Simulation summary

compound & symmetry & system & functional & result \\
\hline
HfZr3Ti2N6 & Amm2 & - & PBE & near-Fermi-level density of states (DOS, window half-width ≈ 0.4 eV) 0.375 states/eV per atom \\
orthorhombic WRuIr₂O₈ & Cmmm, orthorhombic & (100) biaxial strain, ε_∥ = -3%, ε_⊥ = 0 & PBE & near-Fermi-level density of states (DOS, window half-width ≈ 0.4 eV) 0.379 states/eV per atom; strain energy 46.63 meV atom⁻¹; ⟨σ_∥⟩ (tension positive) -23.59 GPa \\
Ti3TaCo8 & R3m & - & revPBE & near-Fermi-level density of states (DOS, window half-width ≈ 0.4 eV) 1.383 states/eV per atom; spin polarization near E_F -10.00 %; largest local magnetic moment (spin contribution) 0.357 Bohr magnetons \\
monoclinic TiMoN₂ & Cc, monoclinic & - & PBEsol & near-Fermi-level density of states (DOS, window half-width ≈ 0.4 eV) 0.392 states/eV per atom \\
orthorhombic Nb₅V₂C₃N₄ & Imm2, orthorhombic & - & PBEsol & near-Fermi-level density of states (DOS, window half-width ≈ 0.4 eV) 0.542 states/eV per atom \\
PtNi7Si4 & P-3m1 & at 5 GPa & PBE & near-Fermi-level density of states (DOS, window half-width ≈ 0.4 eV) 0.487 states/eV per atom \\
ZrFe4Al8 & I4/mmm & spins alternating (110) planes & PBEsol & near-Fermi-level density of states (DOS, window half-width ≈ 0.4 eV) 0.546 states/eV per atom; largest local magnetic moment (spin contribution) 1.260 Bohr magnetons; energy relative to the ferromagnetically initialized state 3.80 meV per Fe atom \\
GeSi5C5Sn & P3m1 & +2.4% biaxial strain in the (0001) plane, other dimensions held & rev-vdW-DF2 & near-Fermi-level density of states (DOS, window half-width ≈ 0.4 eV) 0.160 states/eV per atom; strain energy 19.47 meV atom⁻¹; ⟨σ_∥⟩ (tension positive) 9.548 GPa \\
tetragonal Mo₉PtNiCu & P4mm, tetragonal & (001) biaxial strain, ε = +2.4% & PBEsol & near-Fermi-level density of states (DOS, window half-width ≈ 0.4 eV) 0.809 states/eV per atom; strain energy 8.498 meV atom⁻¹; ⟨σ_∥⟩ (tension positive) 3.653 GPa \\
tetragonal Ba₂MnCdO₄ & P4/mmm, tetragonal & (001) biaxial strain, ε = +2.4% & PBEsol & near-Fermi-level density of states (DOS, window half-width ≈ 0.4 eV) 0.160 states/eV per atom; largest local magnetic moment (spin contribution) 2.374 Bohr magnetons; ⟨σ_∥⟩ (tension positive) 4.125 GPa \\
trigonal Hf₄ZrNbN₆ & P3m1, trigonal & (0001) biaxial strain, ε = +1.5% & SCAN & near-Fermi-level density of states (DOS, window half-width ≈ 0.4 eV) 0.312 states/eV per atom \\
orthorhombic TaNbW₂S₈ & Cmmm, orthorhombic & under +3% shear between [001] and [100] & GFN1-xTB (tight binding) & near-Fermi-level density of states (DOS, window half-width ≈ 0.4 eV) 0.644 states/eV per atom; strain energy 3.753 meV atom⁻¹; tangential stress 2.120 GPa \\
orthorhombic MoCoB & Pnma, orthorhombic & (010) biaxial strain, ε = -1% & LAK & near-Fermi-level density of states (DOS, window half-width ≈ 0.4 eV) 0.457 states/eV per atom \\
orthorhombic W₂MoReS₈ & Pmm2, orthorhombic & uniaxial strain ∥ [100]: +1.5%, transverse dimensions constant & r2SCAN & near-Fermi-level density of states (DOS, window half-width ≈ 0.4 eV) 0.228 states/eV per atom \\
MnFeNi6 & P4/mmm & -0.8% biaxial strain in the (001) plane & LDA & near-Fermi-level density of states (DOS, window half-width ≈ 0.4 eV) 1.040 states/eV per atom; spin polarization near E_F -8.91 %; largest local magnetic moment (spin contribution) 2.791 Bohr magnetons; strain energy 1.347 meV atom⁻¹; ⟨σ_∥⟩ (tension positive) -2.626 GPa \\
tetragonal Pd₆GeSi₅ & P4mm, tetragonal & - & revPBE & near-Fermi-level density of states (DOS, window half-width ≈ 0.4 eV) 0.248 states/eV per atom \\